Relaxed structures from a DFT study of Mg at the coincidence interface of Mo(110) with N-terminated WC-type TaN(0001)

They can include metastable forms and reference structures, such as a clean host or a free molecule. Learned potentials proposed many of the starting structures, and made any amorphous part.

A slab (MgMo89N56Ta42), relaxed in r2SCAN with the first 43 atoms held:
188
Lattice="0 7.7175 0 -13.6428 0 0 0 0 34.03" pbc="T T F"
Ta -7.311 0.34 13.397
Ta -13.247 1.516 13.412
Ta -2.503 2.002 13.376
Ta -5.38 2.527 13.371
Ta -8.296 3.112 13.43
Ta -0.578 4.255 13.393
Ta -3.467 4.739 13.373
Ta -6.343 5.292 13.394
Ta -12.262 6.477 13.447
Ta -1.54 6.986 13.381
Ta -4.421 7.488 13.366
Ta -10.272 0.92 13.471
Ta -11.268 3.704 13.487
Ta -9.288 5.874 13.455
N -6.949 1.996 14.668
N -7.91 4.771 14.691
N -5.987 6.945 14.685
N -8.869 7.511 14.684
N -12.034 0.483 14.808
N -1.248 0.929 14.797
N -4.09 1.382 14.767
N -9.873 2.564 14.752
N -13.005 3.226 14.801
N -2.207 3.646 14.785
N -5.044 4.138 14.751
N -0.305 5.943 14.792
N -3.147 6.373 14.777
N -10.993 5.407 14.867
Mo -2.553 1.939 16.229
Mo -5.4 2.187 16.242
Mo -0.736 4.326 16.245
Mo -3.5 4.634 16.224
Mo -1.613 6.983 16.233
Mo -4.436 7.294 16.222
Mo -13.432 1.659 16.27
Mo -9.119 4.539 16.331
Mo -6.352 4.677 16.347
Mo -12.505 6.724 16.314
Mo -10.798 1.793 16.408
Mo -8.129 2.03 16.39
Mo -9.86 7.12 16.394
Mo -7.203 7.239 16.376
Mo -11.783 4.179 16.456
Mg -11.526 2.064 5.267
N -11.84 0.487 6.468
N -1.124 0.945 6.52
N -4.072 1.495 6.499
N -7.022 2.07 6.529
N -10.007 2.583 6.477
N -12.759 3.112 6.463
N -2.079 3.702 6.509
N -5.043 4.25 6.51
N -7.975 4.774 6.534
N -0.111 5.901 6.514
N -3.078 6.453 6.501
N -6.017 6.997 6.514
N -10.893 5.364 6.552
N -8.963 7.57 6.553
Ta -2.469 2.022 7.526
Ta -5.402 2.563 7.538
Ta -3.443 4.768 7.529
Ta -6.386 5.329 7.542
Ta -1.481 6.966 7.538
Ta -4.409 7.532 7.532
Ta -7.332 0.372 7.558
Ta -13.238 1.473 7.628
Ta -8.375 3.102 7.585
Ta -11.229 3.752 7.647
Ta -0.495 4.221 7.553
Ta -9.28 5.881 7.574
Ta -12.206 6.502 7.57
Ta -10.22 0.895 7.658
N -11.903 0.363 9.143
N -1.178 0.917 9.135
N -4.11 1.451 9.107
N -7.039 2.006 9.135
N -12.88 3.137 9.131
N -2.158 3.668 9.117
N -5.084 4.206 9.109
N -8.015 4.768 9.149
N -0.214 5.881 9.134
N -3.135 6.418 9.106
N -6.071 6.966 9.121
N -9.945 2.577 9.151
N -10.935 5.326 9.186
N -8.991 7.524 9.176
Ta -7.357 0.351 10.524
Ta -13.204 1.475 10.536
Ta -2.485 2.011 10.495
Ta -5.407 2.552 10.496
Ta -8.328 3.113 10.54
Ta -0.539 4.228 10.513
Ta -3.459 4.761 10.491
Ta -6.382 5.309 10.508
Ta -12.233 6.433 10.547
Ta -1.511 6.976 10.504
Ta -4.433 7.512 10.489
Ta -10.283 0.917 10.567
Ta -11.257 3.676 10.571
Ta -9.309 5.871 10.558
N -4.101 1.44 11.93
N -2.164 3.663 11.943
N -5.073 4.196 11.938
N -3.132 6.407 11.934
N -6.044 6.952 11.94
N -11.915 0.385 12.004
N -1.192 0.92 11.956
N -7.022 2.002 11.951
N -9.958 2.573 12.014
N -12.886 3.147 11.992
N -8.001 4.765 11.973
N -10.941 5.337 12.024
N -0.218 5.894 11.971
N -8.982 7.522 11.989
Mo -0.847 0.588 18.5
Mo -6.305 0.714 18.494
Mo -3.575 0.689 18.473
Mo -1.767 3.2 18.495
Mo -7.24 3.284 18.494
Mo -4.483 3.281 18.48
Mo -13.589 5.705 18.544
Mo -8.165 5.829 18.525
Mo -2.665 5.806 18.477
Mo -5.4 5.856 18.477
Mo -11.803 0.553 18.596
Mo -9.061 0.663 18.605
Mo -12.706 3.115 18.619
Mo -9.973 3.197 18.625
Mo -10.878 5.73 18.611
Mo -5.416 1.985 20.74
Mo -2.688 1.957 20.734
Mo -3.601 4.544 20.728
Mo -4.5 7.124 20.732
Mo -1.786 7.089 20.745
Mo -13.617 1.927 20.777
Mo -10.868 1.921 20.818
Mo -8.128 1.944 20.788
Mo -11.796 4.49 20.81
Mo -9.035 4.503 20.796
Mo -6.317 4.55 20.759
Mo -0.881 4.513 20.761
Mo -12.701 7.066 20.787
Mo -9.953 7.066 20.801
Mo -7.216 7.103 20.768
Mo -11.792 0.647 23.009
Mo -9.044 0.661 23.003
Mo -6.32 0.66 22.98
Mo -3.604 0.652 22.955
Mo -0.88 0.651 22.985
Mo -12.701 3.221 23.008
Mo -9.964 3.228 23.009
Mo -7.219 3.247 23.009
Mo -4.507 3.223 22.973
Mo -1.798 3.226 22.983
Mo -13.618 5.796 22.999
Mo -10.867 5.797 23.018
Mo -8.138 5.812 23.014
Mo -5.425 5.791 22.981
Mo -2.693 5.799 22.964
Mo -13.61 1.945 25.245
Mo -8.147 1.929 25.179
Mo -5.436 1.957 25.215
Mo -2.691 1.96 25.199
Mo -11.787 4.51 25.249
Mo -3.623 4.545 25.222
Mo -0.877 4.521 25.234
Mo -12.7 7.084 25.25
Mo -9.964 7.068 25.228
Mo -7.199 7.072 25.231
Mo -4.494 7.097 25.155
Mo -1.795 7.111 25.241
Mo -10.864 1.916 25.263
Mo -9.026 4.485 25.252
Mo -6.316 4.513 25.266
Mo -3.682 0.72 27.342
Mo -9.954 3.161 27.326
Mo -1.811 3.243 27.341
Mo -4.407 3.299 27.316
Mo -8.245 5.714 27.333
Mo -2.716 5.865 27.312
Mo -11.784 0.623 27.364
Mo -8.975 0.574 27.357
Mo -0.889 0.687 27.356
Mo -12.672 3.244 27.361
Mo -10.861 5.783 27.353
Mo -0.002 5.788 27.357
Mo -6.75 1.789 27.521
Mo -5.877 7.187 27.524

A slab (MgMo88N56Ta42), relaxed in r2SCAN with the first 43 atoms held:
187
Lattice="0 7.7175 0 -13.6428 0 0 0 0 34.03" pbc="T T F"
Ta -7.311 0.34 13.397
Ta -13.247 1.516 13.412
Ta -2.503 2.002 13.376
Ta -5.38 2.527 13.371
Ta -8.296 3.112 13.43
Ta -0.578 4.255 13.393
Ta -3.467 4.739 13.373
Ta -6.343 5.292 13.394
Ta -12.262 6.477 13.447
Ta -1.54 6.986 13.381
Ta -4.421 7.488 13.366
Ta -10.272 0.92 13.471
Ta -11.268 3.704 13.487
Ta -9.288 5.874 13.455
N -6.949 1.996 14.668
N -7.91 4.771 14.691
N -5.987 6.945 14.685
N -8.869 7.511 14.684
N -12.034 0.483 14.808
N -1.248 0.929 14.797
N -4.09 1.382 14.767
N -9.873 2.564 14.752
N -13.005 3.226 14.801
N -2.207 3.646 14.785
N -5.044 4.138 14.751
N -0.305 5.943 14.792
N -3.147 6.373 14.777
N -10.993 5.407 14.867
Mo -2.553 1.939 16.229
Mo -5.4 2.187 16.242
Mo -0.736 4.326 16.245
Mo -3.5 4.634 16.224
Mo -1.613 6.983 16.233
Mo -4.436 7.294 16.222
Mo -13.432 1.659 16.27
Mo -9.119 4.539 16.331
Mo -6.352 4.677 16.347
Mo -12.505 6.724 16.314
Mo -10.798 1.793 16.408
Mo -8.129 2.03 16.39
Mo -9.86 7.12 16.394
Mo -7.203 7.239 16.376
Mo -11.783 4.179 16.456
N -1.127 0.949 6.517
N -4.051 1.506 6.498
N -6.979 2.056 6.526
N -12.822 3.147 6.547
N -2.101 3.708 6.507
N -5.027 4.263 6.503
N -7.953 4.809 6.542
N -0.154 5.907 6.531
N -3.076 6.466 6.499
N -6.003 7.018 6.512
N -11.849 0.388 6.557
N -9.901 2.595 6.564
N -10.875 5.349 6.565
N -8.928 7.561 6.554
Ta -2.456 2.037 7.529
Ta -5.386 2.59 7.528
Ta -3.432 4.795 7.524
Ta -6.364 5.344 7.542
Ta -1.481 6.996 7.541
Ta -4.409 7.551 7.521
Ta -7.343 0.38 7.556
Ta -10.27 0.921 7.598
Ta -13.18 1.475 7.572
Ta -8.32 3.133 7.576
Ta -11.24 3.676 7.6
Ta -0.508 4.236 7.557
Ta -9.296 5.885 7.591
Ta -12.21 6.433 7.588
N -1.174 0.915 9.124
N -4.11 1.458 9.104
N -7.051 2.009 9.132
N -2.151 3.668 9.113
N -5.091 4.213 9.109
N -8.026 4.768 9.15
N -0.198 5.879 9.139
N -3.13 6.421 9.105
N -6.072 6.968 9.118
N -11.9 0.367 9.166
N -9.968 2.568 9.173
N -12.867 3.125 9.156
N -10.935 5.325 9.175
N -9 7.526 9.162
Ta -7.361 0.352 10.521
Ta -13.203 1.473 10.536
Ta -2.483 2.011 10.493
Ta -5.409 2.554 10.493
Ta -8.336 3.112 10.542
Ta -0.534 4.226 10.519
Ta -3.458 4.762 10.489
Ta -6.385 5.311 10.509
Ta -1.508 6.977 10.504
Ta -4.433 7.515 10.487
Ta -10.284 0.916 10.566
Ta -11.256 3.676 10.572
Ta -9.31 5.872 10.559
Ta -12.229 6.434 10.555
N -4.101 1.441 11.929
N -2.164 3.663 11.943
N -5.073 4.197 11.937
N -3.132 6.407 11.933
N -6.044 6.954 11.939
N -11.914 0.385 12.007
N -1.191 0.92 11.956
N -7.022 2.002 11.95
N -9.959 2.572 12.016
N -12.885 3.145 11.994
N -8.001 4.765 11.974
N -10.94 5.336 12.027
N -0.218 5.893 11.973
N -8.981 7.523 11.99
Mo -0.845 0.588 18.499
Mo -6.307 0.712 18.497
Mo -3.576 0.688 18.472
Mo -1.767 3.199 18.494
Mo -7.241 3.282 18.495
Mo -4.484 3.281 18.479
Mo -13.588 5.704 18.545
Mo -8.165 5.827 18.527
Mo -2.666 5.806 18.478
Mo -5.401 5.855 18.478
Mo -11.8 0.554 18.599
Mo -9.059 0.66 18.604
Mo -12.707 3.115 18.618
Mo -9.971 3.193 18.626
Mo -10.876 5.729 18.613
Mo -5.415 1.983 20.738
Mo -2.691 1.956 20.731
Mo -3.602 4.543 20.726
Mo -4.504 7.123 20.733
Mo -1.787 7.089 20.744
Mo -13.617 1.926 20.773
Mo -10.867 1.913 20.814
Mo -8.13 1.944 20.796
Mo -11.79 4.486 20.813
Mo -9.034 4.503 20.803
Mo -6.319 4.548 20.759
Mo -0.88 4.512 20.76
Mo -12.7 7.063 20.787
Mo -9.95 7.061 20.802
Mo -7.22 7.1 20.777
Mo -11.784 0.646 23.011
Mo -9.046 0.656 23.016
Mo -6.326 0.651 22.986
Mo -3.606 0.653 22.956
Mo -0.879 0.654 22.976
Mo -12.698 3.226 23.004
Mo -9.959 3.232 23.017
Mo -7.211 3.235 23.015
Mo -4.514 3.22 22.974
Mo -1.799 3.229 22.975
Mo -13.618 5.797 22.993
Mo -10.866 5.799 23.024
Mo -8.136 5.805 23.024
Mo -5.427 5.784 22.98
Mo -2.692 5.797 22.957
Mo -4.479 7.091 25.127
Mo -8.139 1.922 25.187
Mo -5.436 1.943 25.237
Mo -13.611 1.953 25.232
Mo -2.686 1.97 25.193
Mo -11.792 4.519 25.246
Mo -9.037 4.466 25.231
Mo -3.621 4.541 25.215
Mo -0.879 4.53 25.227
Mo -12.704 7.092 25.236
Mo -1.792 7.115 25.234
Mo -10.88 1.919 25.257
Mo -6.34 4.509 25.294
Mo -9.941 7.046 25.267
Mo -7.188 7.043 25.251
Mo -8.941 0.621 27.302
Mo -10.003 3.14 27.291
Mo -4.418 3.344 27.304
Mo -1.792 3.27 27.337
Mo -10.941 5.806 27.34
Mo -2.725 5.89 27.31
Mo -11.824 0.619 27.355
Mo -0.865 0.691 27.366
Mo -3.611 0.757 27.356
Mo -12.688 3.231 27.356
Mo -13.633 5.799 27.354
Mo -5.738 7.211 27.449
Mo -6.715 1.795 27.524
Mg -8.005 5.404 27.735

A slab (MgMo88N56Ta42), relaxed in r2SCAN with the first 43 atoms held:
187
Lattice="0 7.7175 0 -13.6428 0 0 0 0 34.03" pbc="T T F"
Ta -7.311 0.34 13.397
Ta -13.247 1.516 13.412
Ta -2.503 2.002 13.376
Ta -5.38 2.527 13.371
Ta -8.296 3.112 13.43
Ta -0.578 4.255 13.393
Ta -3.467 4.739 13.373
Ta -6.343 5.292 13.394
Ta -12.262 6.477 13.447
Ta -1.54 6.986 13.381
Ta -4.421 7.488 13.366
Ta -10.272 0.92 13.471
Ta -11.268 3.704 13.487
Ta -9.288 5.874 13.455
N -6.949 1.996 14.668
N -7.91 4.771 14.691
N -5.987 6.945 14.685
N -8.869 7.511 14.684
N -12.034 0.483 14.808
N -1.248 0.929 14.797
N -4.09 1.382 14.767
N -9.873 2.564 14.752
N -13.005 3.226 14.801
N -2.207 3.646 14.785
N -5.044 4.138 14.751
N -0.305 5.943 14.792
N -3.147 6.373 14.777
N -10.993 5.407 14.867
Mo -2.553 1.939 16.229
Mo -5.4 2.187 16.242
Mo -0.736 4.326 16.245
Mo -3.5 4.634 16.224
Mo -1.613 6.983 16.233
Mo -4.436 7.294 16.222
Mo -13.432 1.659 16.27
Mo -9.119 4.539 16.331
Mo -6.352 4.677 16.347
Mo -12.505 6.724 16.314
Mo -10.798 1.793 16.408
Mo -8.129 2.03 16.39
Mo -9.86 7.12 16.394
Mo -7.203 7.239 16.376
Mo -11.783 4.179 16.456
N -1.127 0.947 6.516
N -4.052 1.504 6.497
N -6.979 2.055 6.525
N -12.823 3.146 6.546
N -2.101 3.706 6.506
N -5.027 4.262 6.503
N -7.953 4.808 6.542
N -0.154 5.905 6.531
N -3.076 6.464 6.499
N -6.004 7.017 6.511
N -11.85 0.386 6.556
N -9.901 2.594 6.564
N -10.876 5.348 6.565
N -8.928 7.56 6.554
Ta -2.456 2.037 7.529
Ta -5.386 2.59 7.528
Ta -3.431 4.795 7.524
Ta -6.364 5.344 7.542
Ta -1.481 6.996 7.541
Ta -4.409 7.551 7.521
Ta -7.343 0.38 7.556
Ta -10.27 0.921 7.597
Ta -13.18 1.475 7.572
Ta -8.32 3.133 7.576
Ta -11.24 3.676 7.599
Ta -0.508 4.236 7.557
Ta -9.296 5.885 7.591
Ta -12.21 6.433 7.587
N -1.174 0.915 9.124
N -4.11 1.458 9.103
N -7.051 2.01 9.132
N -2.151 3.669 9.113
N -5.091 4.213 9.109
N -8.026 4.768 9.15
N -0.197 5.879 9.139
N -3.13 6.421 9.105
N -6.072 6.968 9.118
N -11.9 0.367 9.166
N -9.968 2.568 9.173
N -12.867 3.126 9.156
N -10.934 5.325 9.175
N -8.999 7.526 9.162
Ta -7.361 0.352 10.521
Ta -13.203 1.473 10.535
Ta -2.483 2.011 10.493
Ta -5.409 2.554 10.493
Ta -8.336 3.112 10.542
Ta -0.533 4.226 10.519
Ta -3.458 4.762 10.489
Ta -6.385 5.311 10.509
Ta -1.508 6.977 10.504
Ta -4.433 7.515 10.487
Ta -10.284 0.916 10.566
Ta -11.256 3.676 10.572
Ta -9.31 5.872 10.559
Ta -12.229 6.434 10.555
N -4.101 1.441 11.929
N -2.164 3.663 11.943
N -5.073 4.196 11.937
N -3.132 6.407 11.933
N -6.044 6.954 11.939
N -11.914 0.385 12.007
N -1.191 0.92 11.955
N -7.022 2.002 11.95
N -9.959 2.572 12.016
N -12.885 3.145 11.994
N -8.001 4.765 11.974
N -10.94 5.336 12.027
N -0.218 5.893 11.973
N -8.982 7.523 11.99
Mo -0.847 0.589 18.503
Mo -6.299 0.715 18.496
Mo -3.573 0.693 18.473
Mo -1.766 3.203 18.495
Mo -7.239 3.284 18.492
Mo -4.48 3.282 18.483
Mo -13.589 5.709 18.543
Mo -8.163 5.832 18.526
Mo -2.664 5.81 18.481
Mo -5.394 5.858 18.478
Mo -11.798 0.554 18.595
Mo -9.058 0.665 18.605
Mo -12.71 3.117 18.619
Mo -9.972 3.198 18.623
Mo -10.879 5.732 18.611
Mo -5.413 1.985 20.736
Mo -2.684 1.953 20.738
Mo -3.596 4.546 20.733
Mo -4.499 7.122 20.74
Mo -13.609 1.933 20.769
Mo -10.866 1.926 20.811
Mo -8.121 1.946 20.781
Mo -11.788 4.499 20.811
Mo -9.029 4.507 20.794
Mo -0.884 4.517 20.767
Mo -6.31 4.555 20.752
Mo -12.704 7.071 20.789
Mo -9.945 7.076 20.802
Mo -7.212 7.104 20.759
Mo -1.788 7.093 20.755
Mo -11.788 0.647 23
Mo -0.882 0.649 22.999
Mo -9.035 0.657 23.002
Mo -6.313 0.665 22.996
Mo -3.61 0.662 22.979
Mo -12.708 3.224 23.006
Mo -9.951 3.224 23.007
Mo -7.217 3.249 23.005
Mo -4.5 3.242 22.968
Mo -1.786 3.229 22.972
Mo -13.615 5.797 23.001
Mo -10.87 5.796 23.005
Mo -8.129 5.808 23.007
Mo -5.412 5.815 22.983
Mo -2.693 5.808 22.974
Mo -13.597 1.941 25.226
Mo -10.871 1.943 25.23
Mo -8.132 1.946 25.229
Mo -5.419 1.95 25.203
Mo -2.688 1.959 25.211
Mo -11.775 4.51 25.228
Mo -9.044 4.523 25.247
Mo -6.305 4.526 25.234
Mo -3.613 4.53 25.194
Mo -12.689 7.081 25.244
Mo -9.956 7.094 25.229
Mo -7.2 7.068 25.241
Mo -1.788 7.102 25.226
Mo -0.89 4.542 25.252
Mo -4.482 7.085 25.258
Mo -9.057 0.625 27.341
Mo -6.311 0.711 27.322
Mo -0.88 0.651 27.346
Mo -3.657 0.868 27.314
Mo -7.222 3.168 27.304
Mo -4.451 3.233 27.313
Mo -1.731 3.191 27.328
Mo -8.178 5.788 27.321
Mo -11.785 0.648 27.354
Mo -12.685 3.234 27.356
Mo -9.981 3.215 27.353
Mo -13.532 5.785 27.353
Mo -10.848 5.794 27.361
Mg -2.822 5.845 27.704

A slab (MgMo89N56Ta42), relaxed in r2SCAN with the first 43 atoms held:
188
Lattice="0 7.7175 0 -13.6428 0 0 0 0 34.03" pbc="T T F"
Ta -7.311 0.34 13.397
Ta -13.247 1.516 13.412
Ta -2.503 2.002 13.376
Ta -5.38 2.527 13.371
Ta -8.296 3.112 13.43
Ta -0.578 4.255 13.393
Ta -3.467 4.739 13.373
Ta -6.343 5.292 13.394
Ta -12.262 6.477 13.447
Ta -1.54 6.986 13.381
Ta -4.421 7.488 13.366
Ta -10.272 0.92 13.471
Ta -11.268 3.704 13.487
Ta -9.288 5.874 13.455
N -6.949 1.996 14.668
N -7.91 4.771 14.691
N -5.987 6.945 14.685
N -8.869 7.511 14.684
N -12.034 0.483 14.808
N -1.248 0.929 14.797
N -4.09 1.382 14.767
N -9.873 2.564 14.752
N -13.005 3.226 14.801
N -2.207 3.646 14.785
N -5.044 4.138 14.751
N -0.305 5.943 14.792
N -3.147 6.373 14.777
N -10.993 5.407 14.867
Mo -2.553 1.939 16.229
Mo -5.4 2.187 16.242
Mo -0.736 4.326 16.245
Mo -3.5 4.634 16.224
Mo -1.613 6.983 16.233
Mo -4.436 7.294 16.222
Mo -13.432 1.659 16.27
Mo -9.119 4.539 16.331
Mo -6.352 4.677 16.347
Mo -12.505 6.724 16.314
Mo -10.798 1.793 16.408
Mo -8.129 2.03 16.39
Mo -9.86 7.12 16.394
Mo -7.203 7.239 16.376
Mo -11.783 4.179 16.456
Mg -3.735 3.192 5.215
N -4.046 1.609 6.405
N -2.207 3.702 6.43
N -4.967 4.233 6.423
N -1.166 0.965 6.519
N -6.981 2.051 6.528
N -12.861 3.16 6.548
N -7.94 4.809 6.544
N -0.19 5.887 6.518
N -3.103 6.479 6.486
N -5.964 7.009 6.492
N -11.858 0.37 6.556
N -9.917 2.583 6.563
N -10.892 5.343 6.567
N -8.928 7.552 6.554
Ta -6.354 5.328 7.54
Ta -1.466 6.99 7.536
Ta -4.399 7.627 7.477
Ta -7.34 0.351 7.554
Ta -10.273 0.904 7.603
Ta -13.172 1.464 7.574
Ta -2.409 2.014 7.6
Ta -5.448 2.59 7.591
Ta -8.329 3.124 7.573
Ta -11.251 3.654 7.603
Ta -0.548 4.206 7.57
Ta -3.42 4.865 7.578
Ta -9.308 5.863 7.594
Ta -12.236 6.413 7.58
N -1.164 0.915 9.139
N -4.11 1.456 9.079
N -7.049 2.014 9.137
N -2.131 3.677 9.1
N -5.098 4.23 9.089
N -0.189 5.878 9.139
N -3.124 6.421 9.118
N -6.093 6.967 9.117
N -11.9 0.365 9.167
N -9.971 2.561 9.174
N -12.862 3.121 9.16
N -8.032 4.764 9.154
N -10.93 5.317 9.173
N -9.003 7.52 9.16
Ta -7.363 0.351 10.52
Ta -13.199 1.472 10.539
Ta -2.482 2.012 10.498
Ta -5.409 2.556 10.495
Ta -8.338 3.111 10.543
Ta -0.527 4.227 10.518
Ta -3.458 4.763 10.492
Ta -6.39 5.314 10.504
Ta -1.507 6.976 10.506
Ta -4.437 7.515 10.474
Ta -10.284 0.913 10.566
Ta -11.255 3.674 10.572
Ta -9.312 5.87 10.559
Ta -12.227 6.432 10.553
N -4.102 1.44 11.926
N -2.163 3.664 11.944
N -5.074 4.198 11.937
N -3.133 6.41 11.93
N -6.044 6.954 11.936
N -11.913 0.384 12.008
N -1.19 0.919 11.957
N -7.022 2.002 11.951
N -9.959 2.571 12.016
N -12.885 3.145 11.995
N -8.001 4.765 11.973
N -10.94 5.335 12.028
N -0.217 5.894 11.973
N -8.981 7.522 11.991
Mo -0.846 0.586 18.5
Mo -6.305 0.712 18.494
Mo -3.575 0.688 18.473
Mo -1.766 3.199 18.495
Mo -7.24 3.283 18.494
Mo -4.483 3.28 18.48
Mo -13.589 5.703 18.544
Mo -8.165 5.828 18.525
Mo -2.665 5.805 18.477
Mo -5.4 5.855 18.477
Mo -11.802 0.551 18.596
Mo -9.061 0.661 18.605
Mo -12.706 3.113 18.619
Mo -9.973 3.195 18.625
Mo -10.877 5.729 18.612
Mo -5.415 1.982 20.74
Mo -2.688 1.955 20.734
Mo -3.601 4.541 20.729
Mo -4.5 7.121 20.733
Mo -1.786 7.087 20.745
Mo -13.616 1.924 20.777
Mo -10.868 1.919 20.818
Mo -8.128 1.941 20.787
Mo -11.796 4.487 20.81
Mo -9.035 4.501 20.796
Mo -6.317 4.547 20.759
Mo -0.881 4.511 20.761
Mo -12.701 7.064 20.787
Mo -9.953 7.063 20.801
Mo -7.216 7.101 20.768
Mo -11.791 0.643 23.009
Mo -3.604 0.648 22.955
Mo -0.88 0.648 22.985
Mo -9.044 0.658 23.004
Mo -6.32 0.656 22.98
Mo -12.701 3.217 23.008
Mo -9.964 3.224 23.009
Mo -7.219 3.243 23.009
Mo -4.507 3.219 22.973
Mo -1.798 3.223 22.983
Mo -13.618 5.792 22.999
Mo -10.867 5.793 23.018
Mo -8.138 5.808 23.014
Mo -5.425 5.787 22.981
Mo -2.693 5.795 22.965
Mo -13.61 1.94 25.245
Mo -8.146 1.924 25.179
Mo -5.436 1.953 25.215
Mo -2.691 1.956 25.199
Mo -11.787 4.505 25.249
Mo -3.623 4.54 25.223
Mo -0.877 4.515 25.234
Mo -9.964 7.062 25.229
Mo -7.198 7.068 25.232
Mo -4.494 7.093 25.156
Mo -1.795 7.106 25.241
Mo -10.864 1.911 25.263
Mo -9.026 4.48 25.252
Mo -6.316 4.51 25.266
Mo -12.7 7.078 25.25
Mo -3.682 0.713 27.342
Mo -9.954 3.154 27.326
Mo -1.81 3.237 27.341
Mo -4.408 3.291 27.316
Mo -8.246 5.706 27.334
Mo -2.716 5.86 27.312
Mo -11.783 0.617 27.364
Mo -8.975 0.567 27.357
Mo -0.889 0.681 27.356
Mo -12.671 3.238 27.361
Mo -10.86 5.777 27.353
Mo -0.002 5.782 27.357
Mo -6.751 1.782 27.521
Mo -5.879 7.18 27.525
